DFT results

1. Hf2N2Zr (space group R3m), point defect C_N (site 1 of 2), 1 in 14: DFT-PBEsol N(E) within ~0.4 eV of E_F 0.606 states/eV per atom
2. Co5Fe3Pd2 (space group P3m1): DFT-HSE06 N(E) within ~0.4 eV of E_F 0.387 states/eV per atom, spin polarization near the Fermi level -42.06 %, maximum spin magnetic moment on a single atom 3.297 Bohr magnetons
3. Heusler AlCo2Ta, point defect Sb_Ta, 1 in 8: r²SCAN+rVV10 N(E) within ~0.4 eV of E_F 0.211 states/eV per atom, spin polarization near the Fermi level 98.37 %, total spin magnetic moment of the cell 16 Bohr magnetons, maximum spin magnetic moment on a single atom 1.233 Bohr magnetons
4. Mg14NbCu (space group P-6m2), neutral Mg vacancy (next to 2 Cu and 10 Mg), 48-atom cell: DFT-r2SCAN N(E) within ~0.4 eV of E_F 0.411 states/eV per atom
5. Pd13Te3 (space group Fd-3m), point defect Se_Te (site 1 of 2), 1 in 6: r²SCAN+SOC N(E) within ~0.4 eV of E_F 0.598 states/eV per atom
6. As3La8NP3 (space group R-3m): r²SCAN+SOC N(E) within ~0.4 eV of E_F 0.546 states/eV per atom
7. CuHfSn (space group I4/mmm), point defect Pb_Sn, 1 in 10: DFT-HSE06 N(E) within ~0.4 eV of E_F 0.274 states/eV per atom
8. chromium tetraboride (CrB4) (space group Immm): DFT-PBEsol N(E) within ~0.4 eV of E_F 0.131 states/eV per atom, VRH shear modulus G 268.9 GPa, VRH-averaged elastic modulus E 617.0 GPa, Poisson's ratio (Voigt–Reuss–Hill average) 0.147, speed of sound (longitudinal, polycrystalline) 12.23 km/s, polycrystalline transverse sound velocity 7.866 km/s
9. famatinite-type Cu3SbSe4: AM05 N(E) within ~0.4 eV of E_F 0.379 states/eV per atom
10. AgF4Mg (space group P2_1/c): DFT (LDA) N(E) within ~0.4 eV of E_F 0.349 states/eV per atom
11. GaRh2SiY (space group P4/nmm), neutral point defect V_Y, 30-atom cell: DFT-HSE06 N(E) within ~0.4 eV of E_F 0.382 states/eV per atom
12. L12 NbRu3 (space group Pm-3m), point defect In_Nb, 1 in 8: TM N(E) within ~0.4 eV of E_F 1.160 states/eV per atom
13. AuGa2Pt (space group P-3m1): WC N(E) within ~0.4 eV of E_F 0.384 states/eV per atom
14. Cu2SnTe3 (space group Imm2), point defect Hg_Cu, 1 in 10: DFT (LDA) N(E) within ~0.4 eV of E_F 0.319 states/eV per atom
15. B2MoNb (space group Amm2), point defect Ta_Nb, 1 in 7: DFT-PBEsol N(E) within ~0.4 eV of E_F 0.372 states/eV per atom
16. Nb4W5 (space group I4/mmm): DFT-HSE06 N(E) within ~0.4 eV of E_F 0.544 states/eV per atom
17. C3CrMoW (space group P-6): DFT-HSE06 N(E) within ~0.4 eV of E_F 0.172 states/eV per atom
18. CN5Ta6 (space group Amm2): OFR2 N(E) within ~0.4 eV of E_F 0.130 states/eV per atom
19. Al4Cu5 (space group I4/mmm), point defect Ni_Cu (next to 4 Al and 8 Cu), 1 in 15: BEEF-vdW N(E) within ~0.4 eV of E_F 0.281 states/eV per atom
20. Nb3Al5 (space group P4/mmm): DFT-PBEsol N(E) within ~0.4 eV of E_F 0.451 states/eV per atom
21. Al3Ir (space group P6_3/mmc), point defect Ga_Al (11-fold site), 16.7% Ga: DFT-PBEsol N(E) within ~0.4 eV of E_F 0.249 states/eV per atom
22. Al6BaPt (space group P4/mmm), neutral point defect V_Ba, 32-atom cell: DFT-PBEsol N(E) within ~0.4 eV of E_F 0.343 states/eV per atom
23. CPRu2Y (space group C2/c), point defect La_Y, 1 in 6: DFT-r2SCAN N(E) within ~0.4 eV of E_F 0.349 states/eV per atom
24. S8Zr5 (space group R-3m), point defect Te_S (4-fold site), 1 in 32: GFN1-xTB (tight binding) (remark: doubtful: it relaxed to a cell whose proportions differ from the given one's by over 8%) N(E) within ~0.4 eV of E_F 2.388 states/eV per atom